DFT (PBEsol) gives PbLaV2O5 (space group P4/mmm) a ΔHf of -2.28 eV atom⁻¹.
DFT (PBEsol) predicts that NiAs-type beryllium telluride (space group P6_3/mmc) has a ΔHf of 0.07 eV atom⁻¹.
PBE+U predicts that Na2CuCrF7 (space group Imma) has a ΔHf of -2.73 eV atom⁻¹.
PBE+D3 predicts that ordered GaTe0.25Se0.5S0.25 (space group P3m1) has a ΔHf of -0.56 eV atom⁻¹.
DFT (PBEsol) gives Cd6SSe5 (space group P3m1) a ΔHf of -0.58 eV atom⁻¹.
DFT (LDA) predicts that ordered Sn1.5Si0.5C (space group P3m1) has a ΔHf of 0.52 eV atom⁻¹.
DFT (LDA) gives RuNi (space group Cmmm) a ΔHf of 0.38 eV atom⁻¹.
DFT (PBEsol) gives YGaN2 (space group P3m1) a ΔHf of -0.90 eV atom⁻¹.
r2SCAN+rVV10 predicts that monoclinic Cu2GeS3 (space group Cc) (remark: doubtful: it includes the strain energy of another functional's geometry) has a ΔHf of -0.46 eV atom⁻¹. As measured, Cu2GeS3 (Cc) has a formation enthalpy of -226 kJ/mol (298 K, EMF).
DFT (PBE) predicts that SnTiSi2O8 (space group Pmmm) has a ΔHf of -2.31 eV atom⁻¹.
DFT (PBE) gives Hf3Co2Si3 (space group Cmcm) a ΔHf of -0.84 eV atom⁻¹.
RPBE gives LiVSSe (space group Cm) (remark: doubtful: it includes the strain energy of another functional's geometry) a ΔHf of -0.92 eV atom⁻¹.